| formula | space group | system | functional | remark | result |
|---|---|---|---|---|---|
| MoNb2TiSi8 | C222 | point defect Ge_Si (next to 1 Mo, 3 Nb, 9 Si and 1 Ti), 1 out of 16 | r2SCAN | - | density of states within about 0.4 eV of the Fermi level 0.344 states/eV per atom |
| CSi3 | R3m | point defect As_C, 1 out of 7 | PBE+D3(BJ) | doubtful | density of states within about 0.4 eV of the Fermi level 0.194 states/eV per atom |
| Fe3Co2Ni | Cmmm | (010) surface, 17.5 Å film | PBE | - | net magnetic moment 2.07 μB/atom |
| Hf4ZrN5 | Immm | - | PBE | - | lattice constant a 3.212 Å; lattice constant b 4.545 Å; lattice constant c 16.10 Å; density 12.37 g/cm³; mean distance to the nearest neighbour 2.258 Å; shortest distance between two atoms 2.241 Å |
| MnCdSSe | R3m | - | PBEsol | not the ground state | volume 19.4 Å³/atom |
| Ta3NbO10 | Pm | - | LDA | - | lattice constant a 5.622 Å; lattice constant b 3.521 Å; lattice constant c 11.76 Å |
| HfSnO3 | R-3 | freestanding sheet, 2-layer | r2SCAN+rVV10 | - | ionization energy 5.24 eV |
| B20 OsSi | - | (001) surface plane, slab thickness = 7.2 Å | LAK | doubtful: it includes the strain energy of another functional's geometry | surface energy 2.56 J/m2 |